gas-phase reaction MoF6 + SiH(NH2)3 → MoHF5 + SiF(NH2)3, second reactant: a molecular model of a hydride on nitride; surface modeled: silicon nitride
functional: PW6B95-D3(BJ)//ωB97X-D3(BJ)
remark: not checked against measurements
heat of reaction ΔH at 298 K: -52.6 kJ mol⁻¹

gas-phase reaction ZnH(OEt) → ZnH(OH) + C2H4
functional: ωB97M-V//PBE0-D3(BJ)
remark: not checked against measurements
heat of reaction at 298 K (ΔH, negative if exothermic): 47.5 kJ mol⁻¹
Gibbs free energy of reaction at 298 K and 1 bar: 6 kJ mol⁻¹
Gibbs free energy of reaction at 500 K and 1 bar: -24 kJ mol⁻¹
Gibbs free energy of reaction at 700 K and 1 bar: -54 kJ mol⁻¹

gas-phase reaction TiCp(OMe)3 + NH3 → TiCp(NH2)(OMe)2 + MeOH
functional: CCSD(T)//PBE0-D3(BJ)
remark: not checked against measurements
heat of reaction at 298 K (ΔH, negative if exothermic): 61.8 kJ mol⁻¹

gas-phase ligand exchange Al(CH3CH(CH3)O)(CH3)2 + Si2H6 → AlH(CH3CH(CH3)O)(CH3) + CH3SiH2SiH3
functional: CCSD(T)//ωB97X-D3(BJ)
remark: not checked against measurements
heat of reaction ΔH at 298 K: 6.0 kJ mol⁻¹

Ga(CH3)3 + SiCl2 → Ga(SiCl2CH3)(CH3)2 (insertion, gas phase)
functional: ωB97M-V//ωB97X-D3(BJ)
heat of reaction ΔH at 298 K: -168.4 kJ mol⁻¹
Δ_rG(100 °C, 1 bar): -110.9 kJ mol⁻¹
Δ_rG(200 °C, 1 bar): -94.8 kJ mol⁻¹
Δ_rG(300 °C, 1 bar): -78.8 kJ mol⁻¹
Δ_rG(400 °C, 1 bar): -62.9 kJ mol⁻¹

the gas-phase oxidative addition Ni(PF3)3 + HCl → NiHCl(PF3)3
functional: r2SCAN-D4//ωB97X-D3(BJ)
remark: the same calculation in ωB97M-V missed its lab check on transition metals' reaction enthalpies; the path may end in a higher isomer of the product
heat of reaction ΔH at 298 K: -53.7 kJ mol⁻¹

gas-phase reaction HfCl4 + cyclo[NHSiH2NHSiH2] → Hf(NHSiH2NHSiH2Cl)Cl3, second reactant: a molecular model of a silazane ring of two Si; surface modeled: silicon nitride
functional: PW6B95-D3(BJ)//ωB97X-D3(BJ)
remark: not checked against measurements; the new group bends back onto the metal, which a surface may not allow; a structure keeps a stray imaginary mode
heat of reaction ΔH at 298 K: -98.6 kJ mol⁻¹

gas-phase reaction InMe2(NEt2) → InHMe2 + EtN=CHMe
functional: ωB97M-V//PBE0-D3(BJ)
remark: not checked against measurements
heat of reaction at 298 K (ΔH, negative if exothermic): 87.6 kJ mol⁻¹
Gibbs free energy of reaction at 298 K and 1 bar: 34 kJ mol⁻¹
Gibbs free energy of reaction at 500 K and 1 bar: -6 kJ mol⁻¹
Gibbs free energy of reaction at 700 K and 1 bar: -46 kJ mol⁻¹

homogeneous gas-phase silylation step MoCl5 + SiH4 → Mo(SiH3)Cl4 + HCl
functional: CCSD(T)//ωB97X-D3(BJ)
remark: not checked against measurements
heat of reaction ΔH at 298 K: 29.6 kJ mol⁻¹

the gas-phase reaction Sn(NEt2)4 + HF → SnF(NEt2)3 + HNEt2
functional: PBE0-D3(BJ)
remark: not checked against measurements
heat of reaction at 298 K (ΔH, negative if exothermic): -75.8 kJ mol⁻¹
entropy of reaction, ΔS_rxn (T = 298 K, P = 1 bar): 69 J/(mol K)

gas-phase conversion of NbF5 to Nb(CH3O)F4 via protonolysis by CH3OH with release of HF
functional: PW6B95-D3(BJ)//ωB97X-D3(BJ)
remark: the same calculation in ωB97M-V missed its lab check on transition metals' reaction enthalpies
heat of reaction ΔH at 298 K: 0.3 kJ mol⁻¹

gas-phase reaction NiBr2 + SiH4 → NiHBr + SiH3Br
functional: r2SCAN-D4//PBE0-D3(BJ)
remark: not checked against measurements; the program warned about an electronic state
heat of reaction at 298 K (ΔH, negative if exothermic): 87.5 kJ mol⁻¹

gas-phase reaction Sc(NMe2)3 → ScH(NMe2)2 + MeN=CH2
functional: r2SCAN-D4//PBE0-D3(BJ)
remark: not checked against measurements
heat of reaction at 298 K (ΔH, negative if exothermic): 199.0 kJ mol⁻¹

gas-phase reaction WCl5 + Si(NH2)(OSiH3)3 → W(NH2)Cl4 + SiCl(OSiH3)3, second reactant: a molecular model of an amino group on oxide; surface modeled: silicon oxynitride
functional: ωB97M-V//ωB97X-D3(BJ)
remark: not checked against measurements; strong spin-orbit coupling is left out
heat of reaction ΔH at 298 K: -56.7 kJ mol⁻¹
Δ_rG(100 °C, 1 bar): -59.1 kJ mol⁻¹
Δ_rG(200 °C, 1 bar): -59.5 kJ mol⁻¹
Δ_rG(300 °C, 1 bar): -59.8 kJ mol⁻¹
Δ_rG(400 °C, 1 bar): -60.1 kJ mol⁻¹

gas-phase conversion of Al(CH3)2Cl to Al(CH3)Cl2 via protonolysis by HCl with release of CH4
functional: ωB97M-V//ωB97X-D3(BJ)
heat of reaction ΔH at 298 K: -155.9 kJ mol⁻¹
Δ_rG(100 °C, 1 bar): -151.1 kJ mol⁻¹
Δ_rG(200 °C, 1 bar): -149.9 kJ mol⁻¹
Δ_rG(300 °C, 1 bar): -148.6 kJ mol⁻¹
Δ_rG(400 °C, 1 bar): -147.1 kJ mol⁻¹

gas-phase reaction HCl + SiF(OSiH3)3 → HF + SiCl(OSiH3)3, second reactant: a molecular model of a fluoride; surface modeled: silica
functional: PBE0-D3(BJ)//ωB97X-D3(BJ)
remark: not checked against measurements
heat of reaction ΔH at 298 K: 46.4 kJ mol⁻¹

gas-phase reaction ZnH(OMe) → ZnH2 + HCHO
functional: PBE0-D3(BJ)
remark: not checked against measurements
heat of reaction at 298 K (ΔH, negative if exothermic): 134.0 kJ mol⁻¹
entropy of reaction, ΔS_rxn (T = 298 K, P = 1 bar): 123 J/(mol K)

gas-phase reaction TiCl4 + Si(CH3)(OSiH3)3 → Ti(CH3)Cl3 + SiCl(OSiH3)3, second reactant: a molecular model of a methyl; surface modeled: a low-k organosilicate
functional: r2SCAN-D4//ωB97X-D3(BJ)
remark: not checked against measurements
heat of reaction ΔH at 298 K: 71.7 kJ mol⁻¹

gas-phase reaction ZrBr4 → ZrBr3 + Br
functional: ωB97M(2)//PBE0-D3(BJ)
remark: not checked against measurements
ΔH_rxn at 298 K: 406.5 kJ mol⁻¹

the gas-phase reaction Ga(acac)3 + HF → GaF(acac)2 + Hacac, acac: acetylacetonato
functional: ωB97M(2)//PBE0-D3(BJ)
remark: not checked against measurements
heat of reaction at 298 K (ΔH, negative if exothermic): 22.5 kJ mol⁻¹

gas-phase reaction Fe(Me-amd)2 + H2O → Fe(OH)(Me-amd) + HMe-amd, Me-amd: N,N'-dimethylacetamidinato
functional: ωB97M(2)//PBE0-D3(BJ)
remark: not checked against measurements; a ground state's spin is unsure
heat of reaction at 298 K (ΔH, negative if exothermic): 37.9 kJ mol⁻¹

gas-phase reaction MoCl4 → MoCl3 + Cl
functional: ωB97M-V//PBE0-D3(BJ)
ΔH_rxn at 298 K: 322.0 kJ mol⁻¹

protonolysis channel of the gas-phase NbCl5 + (CH3)2NNH2 reaction leading to Nb(CH3N(CH3)NH)Cl4 + HCl
functional: PW6B95-D3(BJ)//ωB97X-D3(BJ)
remark: the same calculation in ωB97M-V missed its lab check on transition metals' reaction enthalpies
heat of reaction ΔH at 298 K: -35.0 kJ mol⁻¹

gas-phase reaction Ir(iPr-amd)(CO)2 + NH3 → Ir(NH2)(CO)2 + HiPr-amd, iPr-amd: N,N'-diisopropylacetamidinato
functional: CCSD(T)//PBE0-D3(BJ)
remark: not checked against measurements
heat of reaction at 298 K (ΔH, negative if exothermic): 140.6 kJ mol⁻¹

gas-phase reaction MoI3 → MoI2 + I
functional: ωB97M-V//PBE0-D3(BJ)
remark: not checked against measurements
ΔH_rxn at 298 K: 229.1 kJ mol⁻¹

gas-phase reaction SiCl2(CH3)2 → SiCl2CH3 + CH3
functional: optB88-vdW//PBE0-D3(BJ)
remark: not checked against measurements
ΔH_rxn at 298 K: 364.7 kJ mol⁻¹

gas-phase reaction WF6 + cyclo[NHSiH2NHSiH2] → W(NHSiH2NHSiH2F)F5, second reactant: a molecular model of a silazane ring of two Si; surface modeled: silicon nitride
functional: PW6B95-D3(BJ)//ωB97X-D3(BJ)
remark: not checked against measurements; a structure keeps a stray imaginary mode
heat of reaction ΔH at 298 K: -136.2 kJ mol⁻¹

ligand redistribution AlH(CH3)2(g) + AlI3(g) → AlH(CH3)I(g) + Al(CH3)I2(g)
functional: r2SCAN-D4//ωB97X-D3(BJ)
remark: not checked against measurements
heat of reaction ΔH at 298 K: -26.2 kJ mol⁻¹

gas-phase reaction Te(NiPr2)2 → Te(NHiPr)(NiPr2) + propene
functional: r2SCAN-D4//PBE0-D3(BJ)
remark: not checked against measurements
heat of reaction at 298 K (ΔH, negative if exothermic): 61.3 kJ mol⁻¹

gas-phase reaction Mo(OEt)6 + NH3 → Mo(NH2)(OEt)5 + EtOH
functional: PBE0-D3(BJ)
remark: not checked against measurements
heat of reaction at 298 K (ΔH, negative if exothermic): 44.7 kJ mol⁻¹
entropy of reaction, ΔS_rxn (T = 298 K, P = 1 bar): 38 J/(mol K)

the gas-phase reaction [CH3][N]1[SiH]2[N]([CH3])[C]12[CH3] → [CH3][N]1[Si]2[N]([CH3])[C]12[CH3] + H
functional: ωB97M-V//PBE0-D3(BJ)
remark: not checked against measurements
ΔH_rxn at 298 K: 307.1 kJ mol⁻¹

gas-phase reaction W(OiPr)6 → W(OH)(OiPr)5 + propene
functional: r2SCAN-D4//PBE0-D3(BJ)
remark: not checked against measurements
heat of reaction at 298 K (ΔH, negative if exothermic): 81.7 kJ mol⁻¹